Computed values

- TiCrC [P4/nmm]: SCAN+rVV10 density of states within about 0.4 eV of the Fermi level 0.313 states/eV per atom
- HfTiSi [P4/nmm], +2.4% uniaxial strain along [110], other dimensions held: HISS lowest optical phonon at the zone centre (negative if imaginary) 105.8 cm⁻¹
- Mg3GeS4 [I-42m]: TM formation energy -1.04 eV/atom
- Ba3Sr3P3ICl2 [Cm], -3.6% biaxial strain in the (001) plane, other dimensions held: PBEsol energy relative to the unstrained cell 22.60 meV/atom, mean in-plane stress, positive in tension -3.264 GPa
- GaAl5PAs5 [P3m1], +2.4% equibiaxial strain in (0001): PBEsol volume 23.2 Å³/atom
- CoNi3 [R-3m]: PBEsol lowest optical phonon at the zone centre (negative if imaginary) 111.7 cm⁻¹
- ZrTi2O6 [Cm], under an applied pressure of 10 GPa: DD-RSH-CAM calculated smallest direct gap 6.033 eV
- L10 NiFe, +1.5% strain applied along the [100] axis: PBEsol (remark: without LO-TO splitting) highest zone-center phonon 301 cm-1
- In2Ga2S3Te [Cm]: LDA (remark: doubtful: it includes the strain energy of another functional's geometry) formation energy -0.52 eV/atom
- Rb2PdF5 [P4/mmm]: PBEsol density of states within about 0.2 eV of the Fermi level 0.066 states/eV per atom, shear modulus (Hill average) 11.21 GPa, Young's modulus (Hill average) 28.92 GPa, elastic constant C11 34.80 GPa, elastic constant C12 6.51 GPa, elastic constant C13 9.93 GPa
- Ca2Au [I4/mmm]: PBEsol elastic constant C44 16.35 GPa, Drude plasma energy (mean over directions) 4.979 eV, Drude plasma energy (in the basal plane) 4.952 eV, Drude plasma energy (along c) 5.034 eV, resistivity times mean free path, ρλ (mean over directions) 13.10 10⁻¹⁶ Ω m², resistivity times mean free path, ρλ (in the basal plane) 13.06 10⁻¹⁶ Ω m²
- BiYF6 [Fm-3m]: LDA volume 20.8 Å³/atom
- LiCu2VSe4 [P-42m]: LDA volume 21.7 Å³/atom
- Ta2VMo3 [P4/mmm], keeping the Ta2NbMo3 lattice: PBEsol resistivity times mean free path, ρλ (along c) 7.783 10⁻¹⁶ Ω m²
- chromium diboride [R-3m]: HSE06 formation energy -0.08 eV/atom [experimental value: CrB2 (hexagonal, P6/mmm): formation enthalpy -30 kcal/mol]
- TaNbSi3As [Cm]: r2SCAN (remark: without LO-TO splitting) highest zone-center phonon 389 cm-1
- In2AlPSb2 [P1]: SCAN+rVV10 volume 29.3 Å³/atom
- AlGa3P2N2 [I4/mmm]: r2SCAN (remark: doubtful: the cell and its end members may not have kept one structure) energy of mixing from Ga2PN and Al2PN in the P4/mmm structure -1.854 meV/atom
- Ca2Zn2Al [Immm]: HSE06 calculated band gap 0.00 eV
- indium niobate [I-4m2]: HSE06 calculated smallest direct gap 3.802 eV
- InGaSe2I2 [Cm], +1.5% biaxial strain in the (010) plane: r2SCAN+D3(BJ) (remark: without LO-TO splitting) highest zone-center phonon 263 cm-1
- B12AsP [R3m]: PET-OMAD-S (machine-learned potential) shear modulus (Hill average) 166.8 GPa, Young's modulus (Hill average) 379.1 GPa, highest zone-centre vibration of the computed cell 976.2 cm⁻¹, energy of mixing from B6P and B6As in the R-3m structure 4.171 meV/atom, Poisson's ratio (Hill average) 0.136, longitudinal speed of sound in a polycrystal 11.25 km/s
- LaMoN3 [Pmc21]: HSE06 density 6.710 g/cm³, mean distance to the nearest neighbour 1.953 Å, lattice constant a 3.745 Å, lattice constant b 5.929 Å, lattice constant c 6.173 Å, mean distance from the La site to its 8 nearest neighbours 2.629 Å
- Pt4Te4SSe3 [Cm]: LDA density of states within about 0.4 eV of the Fermi level 0.372 states/eV per atom